{"compound": "the reaction RuH2* → RuH* + H* on Ru(0001)", "method": "rev-vdW-DF2", "remark": "this method missed its lab check", "forward barrier Ea,fwd, referenced to the adsorbed reactant [eV]": 0.12}
{"compound": "reaction cyclo[C(CHC)CHCHCHCH]* → CHCHCHC(CH)CHC* on Rh(111) precovered with 3.0 I per nm²", "system": "1.01 nm² cell", "method": "rev-vdW-DF2", "remark": "this method missed its lab check on clean surfaces' barriers", "forward barrier Ea,fwd, referenced to the adsorbed reactant [eV]": 1.30, "reverse activation barrier from the adsorbed product [eV]": 0.41, "ΔΔE_TS (covered − clean, each vs. gas phase) [eV]": 0.57}
{"compound": "reaction AlH(N(CH3)2)2* → AlH(N(CH3)2)* + N(CH3)2* on Al/Rh-terminated RhAl(110)", "method": "RPBE//rev-vdW-DF2", "forward barrier Ea,fwd, referenced to the adsorbed reactant [eV]": 0.74, "transition-state energy referenced to the vapor-phase reactant [eV]": -1.12}
{"compound": "the reaction Si2Cl6* → 2 SiCl3* on Si-terminated tetragonal MoSi2(112)", "method": "RPBE//rev-vdW-DF2", "remark": "the path may rise further; only an estimate, as no saddle converged; the reactant is unbound in this method, so this means little", "forward barrier Ea,fwd, referenced to the adsorbed reactant [eV]": 0.99}
{"compound": "CH₃N(CH)CH₃* → CH₃N(C)CH₃* + H* on Cu(111)", "method": "r2SCAN+rVV10//rev-vdW-DF2", "remark": "the same calculation in rev-vdW-DF2 missed its lab check", "forward barrier Ea,fwd, referenced to the adsorbed reactant [eV]": 0.58}
{"compound": "the reaction Al(N(CH3)2)(C2H5)* → Al(N(CH3)2)* + C2H5* on Al-terminated Al3Ta(110)", "method": "r2SCAN+rVV10//rev-vdW-DF2", "remark": "the same calculation in rev-vdW-DF2 missed its lab check; the saddle has no imaginary mode on a rigid slab", "forward barrier Ea,fwd, referenced to the adsorbed reactant [eV]": 1.10}
{"compound": "the reaction MoOI* → MoO* + I* on Mo(110)", "method": "rev-vdW-DF2", "remark": "this method missed its lab check", "forward barrier Ea,fwd, referenced to the adsorbed reactant [eV]": 0.33}
{"compound": "reaction C2H6* → 2 CH3* on Mo/N-terminated β-Mo2N(001)", "method": "optB88-vdW//rev-vdW-DF2", "remark": "the same calculation in rev-vdW-DF2 missed its lab check", "forward barrier Ea,fwd, referenced to the adsorbed reactant [eV]": 2.39, "transition-state energy referenced to the vapor-phase reactant [eV]": 2.01}
{"compound": "decomposition of adsorbed CH₃NH₂ to adsorbed CH₃ and adsorbed NH₂ on the Ir(111) surface", "method": "r2SCAN+rVV10//rev-vdW-DF2", "remark": "the same calculation in rev-vdW-DF2 missed its lab check; a stray imaginary mode, so a lower structure may lie near", "forward barrier Ea,fwd, referenced to the adsorbed reactant [eV]": 2.65, "transition-state energy referenced to the vapor-phase reactant [eV]": 0.91}
{"compound": "SiBr_ad → Br_ad + Si_ad on the Si termination of C54-TiSi₂(111)", "method": "r2SCAN+rVV10//rev-vdW-DF2", "remark": "the same calculation in rev-vdW-DF2 missed its lab check", "forward barrier Ea,fwd, referenced to the adsorbed reactant [eV]": 0.36}
{"compound": "CH₃CH(CH₃)NH_ads → CH₃CH(CH₃)N_ads + H_ads on silicon-terminated NiSi₂(111)", "method": "optB88-vdW//rev-vdW-DF2", "remark": "the same calculation in rev-vdW-DF2 missed its lab check", "forward barrier Ea,fwd, referenced to the adsorbed reactant [eV]": 1.70}
{"compound": "reaction Ni(CH2CHCH)* → Ni* + CH2CHCH* on Al/Ni-terminated NiAl(110) precovered with 6.4 Al(CH3) per nm²", "system": "0.94 nm² cell", "method": "RPBE//rev-vdW-DF2", "remark": "the layer rearranges into a higher form than its reference, and a lower one may exist; an adsorbed state may be short-lived; the barrier may be far too high, as the path may not begin at the reactant's lowest pose; the saddle has no imaginary mode on a rigid slab; the barrier may be too low, as DFT didn't follow the whole path", "forward barrier Ea,fwd, referenced to the adsorbed reactant [eV]": 1.09, "reverse barrier referenced to the products adsorbed separately [eV]": 1.08}